First-principles data

crystal, symmetry, system, functional, result, observed
arsenopyrite-type FeAsTe, -, temperature: 300, DFT (r2SCAN), r2SCAN BTE lattice thermal conductivity along c at 300 K 18.62 W/m·K, -
BaMg4SiSb2, #166, -, DFT (r2SCAN), atomic volume 28.2 A^3/atom, -
LiNi2FeO4, #139, -, r2SCAN+U, atomic volume 9.0 A^3/atom, -
CsAlSi, P63/mmc, -, hybrid DFT (HSE06), calculated band gap 0.52 eV, -
α-Na2UO4, -, -, "r2SCAN, of the electrons alone, at long wavelengths", optical refractive index 1.892; optical birefringence 0.471, -
Li2SiAs2, I-42d, -, r2SCAN+rVV10, atomic volume 19.5 A^3/atom, -
Zn2Si2O3(PO4)2, #1, -, "r2SCAN, of the electrons alone, at long wavelengths", optical refractive index 1.594; optical birefringence 0.027, -
Fe2CoRh, Fm-3m, -, DFT (r2SCAN), magnetic moment 2.31 Bohr magnetons per atom, -
ErInTe2, R-3m, -, "PBEsol, at 300 K with vibrations", mean atomic volume at T = 300 K from the PBEsol functional with lattice vibrations 32.10 A^3/atom, -
ScHfN2, I41/amd, -, DFT (r2SCAN), atomic volume 11.4 A^3/atom, -
MgNH, #156, -, DFT (r2SCAN), density ρ 2.34 g/cm³; crystal binding energy relative to isolated atoms 3.48 eV per atom, -
cubic SrSnO3, #221, -, hybrid DFT (HSE06), calculated band gap 3.21 eV, "SrSnO3 (perovskite, Pnma): optical gap = 4.06 eV"